Calculated properties

[RPBE on rescaled r2SCAN geometries] aluminum (Al) (#225), cleavage along a (111) plane doped with As at Al sites, As areal density 3.63 nm⁻², i.e. 1 per 4 in-plane primitive cells, uncharged cell, interlayer spacing 2.30 Å at the cut (remark: the same calculation in r2SCAN missed its lab check): change in the relaxed work of separation per As atom (its segregation energy from the crystal to the new surface, negative if it embrittles) = -0.80 eV, relative change in the relaxed work of separation (from the pure crystal's) = -29.5 %
[PBEsol on rescaled r2SCAN geometries] copper (Cu) (#225), cleavage along a (111) plane doped with As at Cu sites, As areal density 4.52 nm⁻², i.e. 1 per 4 in-plane primitive cells, uncharged cell, interlayer spacing 2.06 Å at the cut (remark: the same calculation in r2SCAN missed its lab check): change in the relaxed work of separation per As atom (its segregation energy from the crystal to the new surface, negative if it embrittles) = -1.15 eV, relative change in the relaxed work of separation (from the pure crystal's) = -25.4 %